Computed values

gaseous CuCp(C2Me2), name: (2-butyne)(cyclopentadienyl)copper by ωB97X-D3(BJ) => net Hirshfeld charge on the Cu atom 0.40 e, cyclopentadienyl Hirshfeld charge q(Cp) -0.43 e, Hirshfeld charge on the 2-butyne ligand 0.02 e
gaseous Cu(OH)(Me-amd)⁻, singlet, rearranged, anion of: (N,N'-dimethylacetamidinato)(hydroxo)copper by ωB97X-D3(BJ) => net Hirshfeld charge on the Cu atom 0.23 e
gaseous Cu(acac)(NCMe), name: (acetonitrile)(acetylacetonato)copper by ωB97X-D3(BJ) => net Hirshfeld charge on the Cu atom 0.36 e, q_Hirshfeld(acac) -0.49 e, Hirshfeld charge on the acetonitrile ligand 0.12 e
gaseous Cu(OH)2⁻, singlet, anion of: dihydroxocopper by ωB97X-D3(BJ) => net Hirshfeld charge on the Cu atom 0.08 e, Hirshfeld partial charge of each hydroxide ligand -0.54 e
gaseous CuH⁺, doublet, cation of: copper monohydride by ωB97X-D3(BJ) => net Hirshfeld charge on the Cu atom 0.96 e, net Hirshfeld charge on the H atom 0.04 e, Hirshfeld Nα − Nβ for the Cu atom 0.64, Hirshfeld Nα − Nβ for the H atom 0.36
gaseous Cu(acac)⁺, doublet, cation of: (acetylacetonato)copper by ωB97X-D3(BJ) => net Hirshfeld charge on the Cu atom 0.86 e, q_Hirshfeld(acac) 0.14 e, Hirshfeld Nα − Nβ for the Cu atom 0.54, Hirshfeld spin population on the acetylacetonato ligand 0.46
gaseous CuH2⁺, singlet, rearranged, cation of: copper dihydride by ωB97X-D3(BJ) => net Hirshfeld charge on the Cu atom 0.84 e, Hirshfeld charge q(H) per atom 0.08 e
gaseous CuCp(CO)⁺, doublet, cation of: carbonyl(cyclopentadienyl)copper by ωB97X-D3(BJ) => net Hirshfeld charge on the Cu atom 0.49 e, cyclopentadienyl Hirshfeld charge q(Cp) 0.35 e, net Hirshfeld charge on coordinated CO 0.16 e, Hirshfeld Nα − Nβ for the Cu atom 0.16, Hirshfeld spin on Cp 0.82, Hirshfeld Nα − Nβ for the carbonyl ligand 0.02
gaseous Cu(NHMe), name: (methylamido)copper by ωB97X-D3(BJ) => net Hirshfeld charge on the Cu atom 0.36 e, Hirshfeld charge on the methylamido ligand -0.36 e
gaseous CuMe, name: methylcopper by ωB97X-D3(BJ) => net Hirshfeld charge on the Cu atom 0.28 e, methyl ligand Hirshfeld charge q(Me) -0.28 e
gaseous CuCl(vtms)⁻, doublet, anion of: chloro(vinyltrimethylsilane)copper by ωB97X-D3(BJ) => net Hirshfeld charge on the Cu atom 0.24 e, net Hirshfeld charge on the Cl atom -0.55 e, Hirshfeld charge on the vinyltrimethylsilane ligand -0.69 e, Hirshfeld Nα − Nβ for the Cu atom 0.23, Hirshfeld Nα − Nβ for the Cl atom 0.02, Hirshfeld spin population on the vinyltrimethylsilane ligand 0.75
gaseous CuF(NH2)⁻, singlet, anion of: amidofluorocopper by ωB97X-D3(BJ) => net Hirshfeld charge on the Cu atom 0.08 e, net Hirshfeld charge on the F atom -0.56 e, stockholder (Hirshfeld) charge on the amido ligand -0.52 e